Q: What does PBEsol give for SnAg2BeTe2S2 (C2, no. 5)?
A: The formation energy from the elements is -0.27 eV/atom.